First-principles data

## otherwise hydrogen-terminated Si(110) surface, band of the scissor of AsH2 bonded to Ge (one mode per cell) at the reacting site after the step AsH3(g) → AsH2* + H* (at two bonded surface atoms (bare Ge and bare Ge)), simulation cell of 1.3 nm²
r²SCAN+rVV10 results
remark: not checked against measurements; the product may have lower forms
infrared intensity (per cell, field normal to the surface): 0.0 km/mol

## pristine β-Ga2O3(010), C atom (in CH3; bonded to 3 H, and to Ga of the surface) of reacted AlMe3 (split into C2H6Al (on Ga and O) and CH3 (on Ga)), areal coverage of 0.73 per square nanometer
PBEsol ΔSCF on r²SCAN+rVV10 geometries results
remark: its lab check passed, but had no case like this; the surface is metastable, as it has a lower form; other products may be lower
core-level C 1s binding energy (from the vacuum level of the adsorbate-free surface, calibrated to one measured line): 289.36 eV

## amorphous mixed oxide of indium, gallium and zinc in the atomic proportions 2:1:3, O atom (bonded to 3 In and 1 Zn; 3.56 Å from the defect) at an O vacancy (charge 0; the missing O was bonded to 3 In and 1 Zn; nearest metals In at 1.9 Å, Zn at 2.3 Å, In at 2.4 Å, In at 2.5 Å and Zn at 2.8 Å)
r²SCAN results
remark: such values missed their lab check; a learned potential made the glass; it may ionize in a larger cell
quadrupole coupling C_Q of ¹⁷O: 2.47 MHz
field-gradient asymmetry η: 0.68

## amorphous mixed oxide of indium, gallium and zinc in the atomic proportions 3:2:1, O atom (bonded to 2 In and 1 Ga at 1.81 to 2.23 Å), sample 3, generated by quenching, no defect introduced
r²SCAN results
remark: such values missed their lab check; a learned potential made the glass
quadrupole coupling C_Q of ¹⁷O: 4.05 MHz
field-gradient asymmetry η: 0.79

## amorphous In-Ga-Zn oxide (In:Ga:Zn = 2:3:1), H atom (of a hydroxyl; nearest O at 0.993 and 1.61 Å; its O has Ga at 1.87 Å (which has 4 O), Ga at 2.26 Å (5 O), In at 2.32 Å (6 O)) at interstitial H (charge +1; as a hydroxyl; nearest metals Zn at 2.3 Å, Zn at 2.4 Å, Ga at 2.4 Å, Ga at 2.5 Å and In at 3.0 Å)
LAK on r²SCAN geometries results
remark: such values missed their lab check, which had only other elements; a learned potential made the glass
quadrupole coupling C_Q of ²H: 0.196 MHz
field-gradient asymmetry η: 0.06

## amorphous Ga-Zn-O with Ga:Zn = 1:5, Ga atom (with a share of the trapped electrons; neighbours O at 1.89, 1.91 and 1.92 Å; nearest metal Zn at 2.68 Å; 1.46 Å from the defect) at an O vacancy (charge 0; the missing O was bonded to 1 Ga and 2 Zn; nearest metals Ga at 1.5 Å, Zn at 1.5 Å, Zn at 1.8 Å, Ga at 3.1 Å and Zn at 3.2 Å)
LAK ΔSCF on r²SCAN geometries results
remark: not checked against measurements; a learned potential made the glass
core-level Ga 2p binding-energy shift (relative to its element's mean in the defect-free film): -0.12 eV

## amorphous In-Ga-Zn oxide (In:Ga:Zn = 5:1:3), Zn atom (bonded to 4 O at 1.91 to 2.12 Å), defect-free, quenched sample 6
HSE06 on r²SCAN geometries results
remark: such values missed their lab check; a learned potential made the glass
quadrupole coupling C_Q of ⁶⁷Zn: 26.4 MHz

## reaction Rh(EtCp)(chd)* + O* → Rh(cyclo[CH2CHCHCHCHCH])(EtCp)* + OH* on Rh(211) precovered with 7.9 O per nm², 1.78 nm² cell, chd: 1,3-cyclohexadiene
RPBE//rev-vdW-DF2 results
remark: the layer rearranges into a higher form than its reference, and a lower one may exist; an adsorbate's ring lies on the surface, and has nearly left its metal; the surface itself rearranges; the barrier may be too low, as DFT didn't follow the whole path
activation barrier from the separately adsorbed reactants: 0.61 eV

## amorphous In-Zn-O with In:Zn = 1:5, In atom (bonded to 5 O; 3.06 Å from the defect) at interstitial H (charge -1; as H on metal; nearest metals Zn at 1.7 Å, Zn at 1.7 Å, Zn at 2.1 Å, Zn at 2.6 Å and In at 3.1 Å)
r²SCAN results
remark: not checked against measurements; a learned potential made the glass; usually not the lowest form at this charge; without the cell's charged background, about 0.2 eV higher per unit of positive charge; with the core hole its sign may differ
initial-state In 1s binding-energy shift (relative to its element's mean in the defect-free film): -0.20 eV
initial-state In 1s binding-energy shift (relative to the same atom without the defect): -0.26 eV

## ZnO, vanadium-on-zinc substitution, charge +1, spin 1, about C3v symmetry, nucleus: Zn with 4 O at 1.96 to 2.02 Å, 3.26 Å from the atom with the most spin, mean of 3 alike
HSE06 results
remark: the isotropic part lacks core polarization
principal ⁶⁷Zn hyperfine value (smallest in size): 1.92 MHz
principal ⁶⁷Zn hyperfine value (middle in size): 2.02 MHz
principal ⁶⁷Zn hyperfine value (largest in size): 2.45 MHz

## titanium-doped 4H-SiC (P6_3mc) containing 3.0×10²¹ cm⁻³ of substitutional Ti_C (6.25% of that sublattice), periodic supercell, dopant charge state q = 0, k site next to 4 Si, undoped r2SCAN cell parameters, site point group C_s, SOC not included
HSE06 on r²SCAN geometries results
remark: not checked against measurements; the structure may be peculiar to so small a cell
computed mean energy of the third-lowest impurity band in the gap (above the valence band edge): 2.39 eV
computed bottom of the third-lowest impurity band in the gap (above the valence band edge): 1.95 eV
computed top of the third-lowest impurity band in the gap (above the valence band edge): 2.62 eV
filling of the third-lowest impurity band in the gap: 100 %
share on Ti of the third-lowest impurity band in the gap: 53 %
share on Ti's neighbors of the third-lowest impurity band in the gap: 21 %

## the aqueous cleavage of the Hf-O bond of Hf(OH)3-OTi(OH)3 (a cluster model of doped or mixed HfO2) by H3PO4, 3 further explicit waters, etchant at 1 mol/L, a path on which the metal first binds the new group
PBE0-D3(BJ)/SMD//B3LYP-D4 results
remark: this method missed its lab check; includes the metal's uptake of water; the metal may hold too few waters; forms with a further bridge, which can be much lower, were left out
Gibbs energy of the product complex relative to the separated reactants (25 °C): -73.9 kJ/mol

## adsorbate-free θ-phase TaN(0001) with Ta as the top layer, ordered monolayer of the carboxylic acid C11H5F17O2 (R-COOH → RCOO* + ½ H2, R = 1H,1H,2H,2H-perfluorodecyl), 3.84 molecules per square nanometre, with 2 in the computational cell
r²SCAN+rVV10 on rev-vdW-DF2 geometries results
remark: not checked against measurements
work function of the uncoated surface: 5.24 eV

## additional B atom in a-WSi2, in one cell, at the highest saddle of the easiest endless path, with nearby atoms Si 2.07, Si 2.10, Si 2.11, Si 2.16, W 2.18 Å away
r²SCAN results
remark: a learned potential made the glass
Bader charge of B: -1.26 e
rough partial volume of B: 6.7 Å³
largest displacement of a host atom (one of Si): 0.39 Å

## Te-substituted diamond (Fd-3m, Te/(Te+C) = 3.12%, Te content 5.5×10²¹ cm⁻³), periodically repeated neutral impurity with 3m point symmetry, at the pure host's r2SCAN lattice constants, SOC not included
r²SCAN results
remark: not checked against measurements; another form is close in energy, and other methods may prefer it; its carriers are neither clearly free nor bound
shift of the valence band edge on doping (aligned at the host's cores): 0.117 eV
spectral weight kept by the valence band edge: 83 %
share of the valence band edge on Te: 11 %

## H interstitial defect in the vicinity of the orthorhombic Hf0.5Zr0.5O2(100)/a-SiO2 interface, distance to interface 1 = 6.4 Å, in a-SiO2, CN(O) = 1 at q = +1, CN(Si) = 1 at q = -1
HSE06 results
remark: one site in one model; the H stays a proton, with its electrons on the stack's own atoms; its depth differs with its charge; this method missed its lab check
effective correlation energy U (charge 0): -0.96 eV

## reaction of Zn(C2H5)(OH) with H2O to form Zn(OH)2 and C2H6 in the gas phase
PBE0-D3(BJ)//ωB97X-D3(BJ) results
remark: the same calculation in ωB97M-V missed its lab check on activation energies
activation enthalpy at 298 K (from separated reactants, singlet path): 77.1 kJ/mol

## reaction of MoH(O)2Cl with H2 to form MoH2(O)2 and HCl in the gas phase
collision-limit rate theory on PBE0-D3(BJ)//ωB97X-D3(BJ) results
remark: the same calculation in ωB97M-V missed its lab check on rates; no saddle was found, and the real rate may be far lower
log10 of an upper bound on the rate constant in cm³ molecule⁻¹ s⁻¹ (100 °C, high-pressure limit): -28.0
log10 of an upper bound on the rate constant in cm³ molecule⁻¹ s⁻¹ (200 °C, high-pressure limit): -23.9
log10 of an upper bound on the rate constant in cm³ molecule⁻¹ s⁻¹ (300 °C, high-pressure limit): -21.2
log10 of an upper bound on the rate constant in cm³ molecule⁻¹ s⁻¹ (400 °C, high-pressure limit): -19.3

## Mg_Rh at the Σ5 (310)[001] STGB of CsCl-type RhAl, solute on the Rh site 2.1 Å away from the interface plane, boundary area of 0.84 nm² per solute atom
r²SCAN results
remark: not checked against measurements
segregation energy from a substitutional site in bulk RhAl (negative if bound): -0.70 eV

## a-Si3N4 surface at coverages of 4.3 nm⁻² for NH2 and 4.3 nm⁻² for NH, etch step (*N)SiF3 + HCl(g) → *NH + SiClF3(g) (HCl breaking the last Si-N back bond; once the site has reacted with 2 HF), Si center with bond distances of 1.57, 1.58 and 1.59 Å to F and 1.68 Å to N before reaction, 1.68 Å bond cleaved, 1.16 nm² simulation cell
transition-state theory on r²SCAN+rVV10 results
remark: this method missed its lab check on barriers; a higher saddle may lie on the way; a proton is already shared or passed in the adsorbed state; its edge-sharing tetrahedra may be unusually reactive; one patch of a glass that a learned potential made; one site of one small amorphous model; the reference surface relaxed to a lower form; the surface is metastable, as it has a lower form
log10 of the rate constant of crossing the barrier in s⁻¹ (from the adsorbed state, 25 °C): -39.5
log10 of the rate constant of crossing the barrier in s⁻¹ (from the adsorbed state, 250 °C): -17.0
log10 of the rate constant of crossing the barrier in s⁻¹ (from the adsorbed state, 600 °C): -5.0

## amorphous InGaZnO4 quenched at 3 K/ps, In atom (neighbours O at 2.17, 2.17, 2.20, 2.23 and 2.34 Å; H at 1.93 Å; nearest metal Ga at 3.05 Å; 1.93 Å from the defect) at an O vacancy holding two H (charge +2; as one H on metal and a hydroxyl; the missing O was bonded to 2 In and 2 Zn; nearest metals In at 2.1 Å, In at 2.1 Å, Zn at 2.2 Å, Zn at 2.5 Å and Ga at 3.4 Å)
r²SCAN results
remark: not checked against measurements; a learned potential made the glass; without the cell's charged background, about 0.2 eV higher per unit of positive charge; with the core hole its sign may differ
initial-state In 1s binding-energy shift (relative to its element's mean in the defect-free film): 0.74 eV
initial-state In 1s binding-energy shift (relative to the same atom without the defect): 0.41 eV

## glassy Al2SiO5, reaction Al-O + HBr → Al-Br + H-O of one molecule with one Al-O bond, averaged over 3 representative bonds
PBE0-D3(BJ) on r²SCAN+rVV10 geometries results
remark: the same calculation in r2SCAN+rVV10 missed its lab check on reaction energies; a learned potential made the glass; the search is unsure in glasses with a metal; many such bonds gave no path; at some sites the attacked bond doesn't fully break; at some sites the search may have missed a lower form
reaction energy (from the free gas and the empty glass, negative if favourable): 1.01 eV

## c-BN, boron-on-nitrogen antisite defect (B_N), charge 0, spin 1, about Cs symmetry, nucleus: B with 3 N at 1.55 to 1.58 Å and 1 B at 1.59 Å, 1.59 Å from the atom with the most spin
HSE06 results
remark: the ground state is unsure
quadrupole coupling eQVzz/h of ¹¹B: -2.25 MHz
field-gradient asymmetry η: 0.13
net spin on the atom (in its Voronoi cell): 0.018 electrons
net s spin on the atom (in its PAW sphere): -0.002 electrons

## reaction HCl* + O* → OH* + Cl* on Al/Cu-terminated θ-CuAl2(101)
optB88-vdW//rev-vdW-DF2 results
remark: the same calculation in rev-vdW-DF2 missed its lab check
activation barrier from the separately adsorbed reactants: 0.08 eV